crystal, symmetry, case, functional, remark, result, measured
K2MgH4, "I4/mmm, No. 139", -, DFT-r2SCAN, -, formation energy from the elements -0.35 eV/atom, -
wurtzite-derived Mg2SbN3, -, -, DFT-HSE06, -, calculated smallest valence-to-conduction band separation at the same k-point 2.70 eV, -
Nb3P2, P4/m, -, the RPA on the bulk modulus (on r2SCAN's orbitals), -, RPA bulk modulus 198 GPa, -
SrMgP2O7, P21/c, -, DFT-HSE06, -, calculated band-gap energy 7.39 eV, -
germanium ditelluride, "P-3m1, No. 164", -, r2SCAN+rVV10, -, B0 59 GPa, -
InSbS3, "P2_1/m, No. 11", -, r2SCAN+rVV10, -, volume per atom 24.1 A^3/atom, -
Mn3CoSi4, R3, -, DFT-r2SCAN, -, formation energy from the elements -0.33 eV/atom, -
Zr5Mo, "C2/m, No. 12", -, DFT-r2SCAN, -, volume per atom 21.8 A^3/atom, -
Zr2ZnIn3, "Cmmm, No. 65", -, DFT-r2SCAN, -, volume per atom 20.9 A^3/atom, -
cubic zirconia, -, (110) surface plane, DFT-r2SCAN, perhaps lowered by a distortion, surface energy γ 1.33 J m-2, "ZrO2 (monoclinic, P21/c): mean surface energy 2.9 J/m² (surface enthalpy, hydrated surface, averaged over facets, calorimetry on nanoparticles)"
Fe5Ni2, "I4/mmm, No. 139", (105) surface plane, DFT-r2SCAN, -, work function φ 4.47 eV, -
Zr3N, "R-3c, No. 167", -, DFT-r2SCAN, -, net spin moment 0.00 μB per atom, -
SrInI3, "Cmcm, No. 63", (023) surface plane, r2SCAN+rVV10, -, surface energy γ 0.24 J m-2, -
Ba2MgC6O6N6, R-3, -, DFT-r2SCAN, -, theoretical density 3.83 g cm⁻³; decomposition energy (negative if stable) 2 meV atom⁻¹; cohesive energy of the solid 5.95 eV/atom, -
YThCo4B4, "P4/mmm, No. 123", -, DFT-r2SCAN, -, theoretical density 8.18 g cm⁻³; decomposition energy (negative if stable) 0 meV atom⁻¹; cohesive energy of the solid 5.88 eV/atom; density of states at the Fermi level 0.29 per eV per atom, -
InTeS, "P2_1/c, No. 14", -, "r2SCAN+rVV10, harmonic", -, "r2SCAN wavenumber of the lowest Γ-point optical phonon (negative when imaginary) -15 cm-1; r2SCAN frequency of the highest-lying Γ phonon before the LO-TO correction 322 cm-1; lowest cell-doubling phonon frequency (r2SCAN, negative if imaginary) -21 cm-1; frequency of the most unstable phonon mode from r2SCAN (negative, or 0 if all modes are stable) -21 cm-1; highest lattice vibrational frequency from the r2SCAN meta-GGA 326 cm-1", -
ZrTa3N6, "P2_1/m, No. 11", -, DFT-r2SCAN, -, B0 295 GPa, -
Nb2Se2S, "P2_1/m, No. 11", -, DFT-r2SCAN, -, theoretical density 6.36 g cm⁻³; decomposition energy (negative if stable) 94 meV atom⁻¹; cohesive energy of the solid 5.22 eV/atom; density of states at the Fermi level 0.41 per eV per atom, -
RhSbTe, "P2_13, No. 198", -, r2SCAN+D4, -, formation energy from the elements -0.57 eV/atom, -
Nd2Fe15Al2, "R-3m, No. 166", -, DFT-r2SCAN, -, shear modulus 50 GPa; elastic modulus 132 GPa, -
Ba2PCl, "R-3m, No. 166", carriers: holes, "PBEsol, with HSE06's band energies", -, weighted hole mobility μ(m*_DOS/me)^(3/2) 24 cm²/(V s); τm (holes) 2 fs; magnitude of the thermoelectric power α for hole doping of 10¹⁸ cm⁻³ within that model 720 uV/K; valence-band DOS mass m*_DOS based on HSE06 band energies 8.77 mₑ, -
Li5Ti3S8, R-3m, -, DFT-r2SCAN, -, volume per atom 16.2 A^3/atom, -
K3NaFe2O8, "P-3m1, No. 164", -, r2SCAN+U, -, B0 35 GPa, -
Mg2SnSe4, Pnma, -, r2SCAN+rVV10, -, formation energy from the elements -1.02 eV/atom, -
NaPtPb2, "Cmcm, No. 63", (010) surface plane, DFT-r2SCAN, -, surface energy γ 0.36 J m-2, -
Al2VO5, C2/c, (001) surface, DFT-r2SCAN, -, surface energy γ 1.57 J m-2, -
defect chalcopyrite CdIn2Te4, I-4, -, HSE06+D3, -, net spin moment 0.00 μB per atom, -
Ti8RhCu3, P4/mmm, -, DFT-r2SCAN, -, shear modulus 66 GPa; elastic modulus 171 GPa, -
HfTiRu2, "Fm-3m, No. 225", (111) surface plane, DFT-r2SCAN, -, surface energy γ 2.92 J m-2, -
ZrFe5Si3, "P2_1/m, No. 11", -, DFT-r2SCAN, -, shear modulus 92 GPa; elastic modulus 233 GPa, -
Bi2SnSe4, "R-3m, No. 166", -, r2SCAN+rVV10, -, volume per atom 28.5 A^3/atom, -
Pd7Se4, "P2_12_12, No. 18", -, DFT-r2SCAN, -, formation energy from the elements -0.30 eV/atom, -